Calculated properties

Crystal	Space group	System	Functional	Remark	Calculated band gap [eV]	measured
AlTaO₄	C2/m, monoclinic	-	DSH	-	7.37	-
V6Sn2O	Fm-3m	-	r2SCAN+rVV10	-	0.00	-
211 MAX phase Ta₂AlC	-	biaxial ε_∥ = +2.4%, (10-10) plane	hybrid DFT (HSE06)	-	0.00	unstrained Ta2AlC (211 MAX phase, P63/mmc): band gap = 0 eV (a metal, no gap)
Y₂In₂GaN₅	R-3m, rhombohedral	-	DD-PBE0+SOC	-	1.99	-
BaSrCl₄	P4/mmm, tetragonal	-	DFT (r2SCAN)	doubtful: two programs disagree under PBEsol	5.69	-
6H-SiC	-	pressure: 2.5 GPa	MN12-L	-	2.54	SiC (6H, P63mc) at ambient pressure: band gap = 2.86 eV (300 K)
Al₃PAsSb	P3m1, trigonal	-	DFT (r2SCAN)	-	0.79	-
Mn₂Co₄In₃Ga₃	I4/mmm, tetragonal	-	HSEsol	-	0.00	-
LaMnRuP₂	I-4m2, tetragonal	-	DFT (r2SCAN)	-	0.00	-
3R-WS2	R3m	-1.2% biaxial strain in the (0001) plane	DFT-PBEsol	-	1.04	unstrained WS2 (3R, R3m): optical gap = 2.07 eV
Ag₂CuIn	P4/mmm, tetragonal	-	r2SCAN-L	-	0.00	-
Ag3AuS2	R-3m	-	LAK	-	1.98	-
Sr₂AuN	R-3m, rhombohedral	-	SCAN	-	0.73	-
LuCuGe	P6₃/mmc, hexagonal	-	HSE12s+SOC	-	0.00	-
MgInGa₄O₈	F-43m, cubic	-	hybrid DFT (HSE06)	-	0.00	-
HgZn₃SeTe₃	Pmm2, orthorhombic	-	RS-DDH	-	1.11	-